When the ligand-exchange pathway from BCl(CH3)2 + Al(CH3)3 to B(CH3)3 + Al(CH3)2Cl in the gas phase is calculated with CCSD(T)//ωB97X-D3(BJ) (remark: not checked against measurements), the ΔH of reaction at 298 K is -76.9 kJ/mol.
We ran PBE0-D3(BJ)//ωB97X-D3(BJ) on the protolysis of Ti(CH3CH(CH3)O)4 by HI in the gas phase, giving Ti(CH3CH(CH3)O)3I and CH3CH(CH3)OH (remark: the same calculation in ωB97M-V missed its lab check on transition metals' reaction enthalpies) and found that its ΔH of reaction at 298 K is -28.0 kJ/mol.
When the homogeneous gas-phase protolytic reaction between W(CH3)5(OH) and H2O producing W(CH3)4(OH)2 and CH4 is calculated with PBE0-D3(BJ)//ωB97X-D3(BJ) (remark: the same calculation in ωB97M-V missed its lab check on transition metals' reaction enthalpies), the ΔH of reaction at 298 K is -122.6 kJ/mol.
We ran CCSD(T)//ωB97X-D3(BJ) on the gas-phase ligand exchange Sn(CH3)4 + GeH4 → SnH(CH3)3 + GeH3CH3 (remark: not checked against measurements) and found that its ΔH of reaction at 298 K is 0.3 kJ/mol.
When the gas-phase ligand exchange TaH2(CH3)Cl2 + SiH4 → TaH3Cl2 + SiH3CH3 is calculated with PBE0-D3(BJ)//ωB97X-D3(BJ) (remark: not checked against measurements), the ΔH of reaction at 298 K is -1.0 kJ/mol.
We ran PBE0-D3(BJ)//ωB97X-D3(BJ) on the gas-phase oxidative addition TaHCp2 + Si2H6 → TaH(SiH3)2Cp2 (remark: the same calculation in ωB97M-V missed its lab check on transition metals' reaction enthalpies; strong spin-orbit coupling is left out) and found that its ΔH of reaction at 298 K is -185.0 kJ/mol.
We ran CCSD(T)//ωB97X-D3(BJ) on the ligand-exchange pathway from MoCl5 + In(CH3)3 to Mo(CH3)Cl4 + In(CH3)2Cl in the gas phase (remark: not checked against measurements) and found that its ΔH of reaction at 298 K is -82.5 kJ/mol.
When the gas-phase abstraction Sn(CH3)4 + CH3 → Sn(CH2)(CH3)3 + CH4 is calculated with r2SCAN-D4//ωB97X-D3(BJ), the ΔH of reaction at 298 K is -9.9 kJ/mol.
When the gas-phase oxidative addition Ru(cymene) + Si2H6 → Ru(cymene)(SiH3)2 (cymene: p-cymene) is calculated with ωB97M-V//ωB97X-D3(BJ) (ωB97X-V for some structures) (remark: this method missed its lab check on transition metals' reaction enthalpies; a species has a lower, rearranged form; a species is a high-lying triplet, not what would really form), the ΔH of reaction at 298 K is -175.5 kJ/mol, the Gibbs free energy change for the reaction at 100 °C and 1 bar is -113.2 kJ/mol, the Gibbs free energy change for the reaction at 200 °C and 1 bar is -95.5 kJ/mol, the Gibbs free energy change for the reaction at 300 °C and 1 bar is -77.8 kJ/mol and the Gibbs free energy change for the reaction at 400 °C and 1 bar is -60.0 kJ/mol.
When the homogeneous gas-phase protolytic reaction between ScBrF2 and HF producing ScF3 and HBr is calculated with r2SCAN-D4//ωB97X-D3(BJ) (remark: the same calculation in ωB97M-V missed its lab check on transition metals' reaction enthalpies), the ΔH of reaction at 298 K is -15.8 kJ/mol.
We ran CCSD(T)//ωB97X-D3(BJ) on the homogeneous gas-phase protolytic reaction between RuOF4 and CH3OH producing RuO(CH3O)F3 and HF (remark: the same calculation in ωB97M-V missed its lab check on transition metals' reaction enthalpies) and found that its ΔH of reaction at 298 K is -65.2 kJ/mol.
We ran r2SCAN-D4//ωB97X-D3(BJ) on the gas-phase protolysis Ir(acac)(cod) + HN(CH3)2 → Ir(N(CH3)2)(cod) + Hacac (Hacac: acetylacetone (enol), acac: acetylacetonate, cod: 1,5-cyclooctadiene) (remark: the same calculation in ωB97M-V missed its lab check on transition metals' reaction enthalpies) and found that its ΔH of reaction at 298 K is 157.1 kJ/mol.